DFT results

InGa2Al3P6 (No. 115), at 0.5 GPa by GFN1-xTB (tight binding) => V/N 22.2 A^3/atom
In2AlGaSe6 (No. 1), at 8 GPa by PET-OMAD-S+D3(BJ) (machine-learned potential) => V/N 21.5 A^3/atom
YScO2S (No. 99) by r2SCAN => ΔEf -3.41 eV atom⁻¹
VCr7 (No. 200) by r2SCAN+rVV10 => V/N 11.6 A^3/atom
AgPO3 (C2/m) by r2SCAN+D4 => mh* (harmonic average over directions) 1.138 mₑ
Ga5Al3Sb7As (No. 6) by HSE06 => average distance between Sb and its 4 nearest neighbours 2.657 Å, average distance between As and its 4 nearest neighbours 2.523 Å
Ga2AlB2Sb5 (No. 160) by HSE06 => calculated min. direct gap 0.224 eV
BaPb3O4 (No. 107), uniaxial strain ε = +0.75% along [100] by PBEsol => V/N 20.4 A^3/atom
RbSbTe2 (No. 166) by PBEsol (remark: without LO-TO splitting) => highest Γ-point phonon frequency 154 cm⁻¹
In3Al2N4As (No. 160) by r2SCAN => lowest optical-branch frequency at the BZ center (negative for an imaginary mode) 46.32 cm⁻¹
Mg2Zn2S3Te (No. 38) by MACE-MPA-0 (machine-learned potential) => V/N 24.1 A^3/atom
Ge (P43212), +3% biaxial strain in the (001) plane by HSE06 => unit cell dimension a 6.116 Å, unit-cell parameter c 6.954 Å, density 5.564 g/cm^3, average nearest-neighbour interatomic distance 2.517 Å, minimum first-shell distance around Ge 2.517 Å, maximum distance from Ge to its first-shell neighbors 2.542 Å [experimental value: Ge (γ, tP12, P43212): density = 5880 kg/m³ (metastable, decompressed from high pressure); unstrained Ge (γ, tP12, P41212): a = 5.93, c = 6.98 Å (metastable, decompressed from β-Ge)]
Mg3TlN (Pm-3m) by LDA => calculated band gap 0.00 eV
Ba3Ca (No. 225) by AM05 => ΔEf 0.03 eV atom⁻¹
Sc2CF2 (No. 166) by vdW-DF2 => V/N 13.9 A^3/atom
Rh4Bi4Se3S (No. 146), uniaxial strain ε = -0.8% along [11-20] by PBEsol => lowest optical-branch frequency at the BZ center (negative for an imaginary mode) 75.46 cm⁻¹
Sc3InN4 (No. 123), uniaxial strain ε = +1% along [001] by r2SCAN => energy relative to the unstrained structure 0.953 meV atom⁻¹, axial stress under uniaxial loading (tensile positive) 2.797 GPa
MgZnGa (No. 107) by SCAN+rVV10 => V/N 17.2 A^3/atom
indium antimonate (No. 141) by PBEsol => elastic tensor component C33 291.3 GPa, elastic tensor component C44 39.54 GPa, polycrystalline Poisson's ratio ν (Hill average) 0.406, longitudinal wave speed cL in a polycrystal 5.415 km/s, polycrystalline shear wave velocity 2.153 km/s, elastic-constant Debye temperature TD 304.5 K
Au3SF2 (No. 71) by vdW-DF3-opt1 => electronic density of states near the Fermi level (within about 0.2 eV) 0.244 states/eV per atom
AgSb3 (P4/mmm) by HSE06 (remark: doubtful: it relaxed to a cell whose proportions differ from the given one's by over 8%) => V/N 24.9 A^3/atom
NiCuIn (No. 216), at the lattice parameters of NiAuIn by MS2 => electronic density of states near the Fermi level (within about 0.2 eV) 0.563 states/eV per atom, average Fermi velocity 6.776 10⁵ m/s, maximum local spin moment 0.000 Bohr magnetons
CoSn2 (Fm-3m), +1% biaxial strain in the (001) plane by HSE06 (remark: without LO-TO splitting) => highest Γ-point phonon frequency 189 cm⁻¹
Ir2As2TeSe (No. 4) by PBEsol => V/N 18.6 A^3/atom